Formula & Space group & Method & Result & experimental value \\
\hline
Sr2CaWO6 & P21/c & DFT (r2SCAN) & κL along the highest-κ direction at 300 K (r2SCAN, BTE) 2.91 W m⁻¹ K⁻¹ & - \\
Sc3MoN4 & P-1, No. 2 & r2SCANh & volume per atom 10.8 Å³ per atom & - \\
SrNi2Ge & P63/mmc, No. 194 & DFT (r2SCAN) & bulk modulus B0 81 GPa & - \\
defect chalcopyrite HgIn2Te4 & - & r2SCAN+rVV10 & calculated density 6.35 g/cc; energy relative to competing phases -16 meV/atom; cohesive energy 2.67 eV/atom & density = 6.3 g/cm³ (defect chalcopyrite (uncertain)) \\
Li2TeCl6 & P-31m, No. 162 & r2SCAN+rVV10 & bulk modulus B0 32 GPa & - \\
Al6Ge5(01-12) surface & R-3c, No. 167 & DFT (r2SCAN) & ionisation energy 4.64 eV & - \\
LaB2O4Cl & P-1, No. 2 & Boltzmann equation in r2SCAN+rVV10 & Wigner coherence term as a fraction of the total lattice thermal conductivity at 300 K (r2SCAN, Boltzmann transport) 7.00 %; average relative linewidth ⟨Γ/ω⟩ at 300 K from the r2SCAN phonon Boltzmann equation 2.30 %; average κ_lat (r2SCAN+vdW, 300 K) 4 W m⁻¹ K⁻¹ & - \\
Sc2MoO6 & P42/mnm, No. 136 & G0W0 with the Bethe-Salpeter equation (from r2SCAN) & calculated optical bandgap at the G0W0/BSE level 2.70 eV; lowest zero-momentum exciton energy EX (G0W0/BSE) 2.70 eV; calculated binding energy of the exciton associated with the optical gap 0.52 eV & - \\